| Crystal | Symmetry | Case | Functional | Remark | Result | lab value |
|---|---|---|---|---|---|---|
| tetrataenite (NiFe) | - | - | DFT (PBEsol) | - | density of electronic states g(E) within roughly 0.2 eV on either side of the Fermi level 0.647 states/eV per atom; mean carrier speed at the Fermi energy 4.595 10⁵ m/s; spin polarization ratio near the Fermi energy -43.47 %; maximum site-projected spin moment 2.668 μB | Fe0.5Ni0.5 (alloy, Fm-3m): ordered moment = 2.54 μB (single crystal, for Fe, 300 K, disordered, neutron scattering) |
| rhombohedral CoNi2Cu2 | R-3m | -0.5% biaxial strain in the (0001) plane | DFT (PBEsol) | - | cell parameter a 2.459 angstrom; unit-cell parameter c 30.53 angstrom; crystallographic density D_x 9.454 g/cm3; mean distance to the closest neighbouring atom 2.444 angstrom; shortest Cu–X distance (X in the first shell) 2.459 angstrom; first-shell Cu bond distance (max.) 2.531 angstrom | - |
| trigonal ordered CdS0.5Se0.5 | P3m1 | +3% biaxial strain in the (11-20) plane | HSE06 hybrid DFT | - | calculated band-gap energy 1.15 eV | - |
| cubic La3Tl | Pm-3m | +1% biaxial strain in the (001) plane | DFT (PBEsol) | - | density of electronic states g(E) within roughly 0.2 eV on either side of the Fermi level 1.381 states/eV per atom; energy difference ΔE with respect to the unstrained lattice 0.954 meV atom⁻¹; average in-plane normal stress (+ tensile, − compressive) 0.526 GPa | - |
| rhombohedral ZrTaNbVC4 | R3m | +2% biaxial strain in the (0001) plane | DFT (PBEsol) | - | calculated band-gap energy 0.00 eV | - |
| PbSi7C4Ge4 | P3m1 | on the lattice of SnSi7C4Ge4 | DFT (PBEsol) | - | mean distance to the closest neighbouring atom 2.092 angstrom; mean Pb-site bond distance (CN = 10) 3.202 angstrom | - |
| InAl2BN4 | P3m1 | - | WC | - | calculated direct gap E_g,dir 1.177 eV | - |
| Cs2NaBiCl6 | P4/mmm | at 8 GPa | r2SCAN meta-GGA | - | electron effective mass m* 0.24 m_0 | - |
| L10 PdPt | P4/mmm | - | DFT (PBEsol) | - | atomic volume 14.7 Å³/atom | - |
| moissanite-6H (silicon carbide) | - | -0.5% uniaxial strain along [11-20] | WC | - | calculated direct gap E_g,dir 3.025 eV | unstrained SiC (cubic, F-43m): smallest direct gap = 6.0 eV (300 K) |
| hexagonal ordered Sn0.5Si0.5O2 | P63 | - | PBE+D3(BJ) | - | electron effective mass m* 0.59 m_0 | - |
| trigonal SrMg2CdH8 | P-3m1 | - | PET-OMat-S (machine-learned potential) | - | formation enthalpy 0.04 eV atom⁻¹ | - |
| In3GaSe4 | P3m1 | - | HSE06@PBE | - | calculated band-gap energy 0.96 eV | - |
| monoclinic ordered Ta0.5Nb0.5N | Cm | - | PET-MAD-S 1.6 (machine-learned potential) | - | atomic volume 10.9 Å³/atom | - |
| monoclinic SnGe3S2Se2 | Pm | +1.6% biaxial strain in the (001) plane | rev-vdW-DF2 | - | atomic volume 23.9 Å³/atom | - |
| cubic platinum monogermanide | F-43m | - | WC | doubtful: it includes the strain energy of another functional's geometry | energy difference ΔE with respect to the Pnma phase 362.1 meV atom⁻¹ | - |
| rhombohedral RuCoSi4 | R-3m | - | MACE-MPA-0 (machine-learned potential) | doubtful: it relaxed to a cell whose proportions differ from the given one's by over 8%; without LO-TO splitting | top zone-centre optical mode 334 cm⁻¹ | - |
| monoclinic ordered W0.25Mo0.75N | P2/m | - | DFT (PBE) | - | shortest W–X distance (X in the first shell) 2.170 angstrom; first-shell W bond distance (max.) 2.172 angstrom | - |
| rhombohedral ordered AlP0.5As0.5 | R3m | - | B3LYP+D3(BJ)-ATM | - | calculated band-gap energy 2.62 eV | - |
| tetragonal Sr2HfNbO6 | P4/mmm | - | DFT (PBE) | - | atomic volume 13.8 Å³/atom | - |
| ZrS2 | P42/nmc | - | DFT-LDA | - | atomic volume 19.6 Å³/atom | - |
| cubic Fe3PdN | Pm-3m | +2.4% biaxial strain in the (001) plane | DFT (PBE) | - | density of electronic states g(E) within roughly 0.2 eV on either side of the Fermi level 0.855 states/eV per atom; spin polarization ratio near the Fermi energy -70.93 %; maximum site-projected spin moment 2.715 μB; average in-plane normal stress (+ tensile, − compressive) 7.133 GPa | - |
| Cu7Ni | Fm-3m | -2.4% biaxial strain in the (001) plane | GFN1-xTB (tight binding) | - | energy difference ΔE with respect to the unstrained lattice 2.927 meV atom⁻¹; average in-plane normal stress (+ tensile, − compressive) -1.725 GPa | - |
| tetragonal WTeMo2O12 | P4 | -1.5% biaxial strain in the (100) plane | r2SCAN meta-GGA | - | calculated direct gap E_g,dir 1.089 eV | - |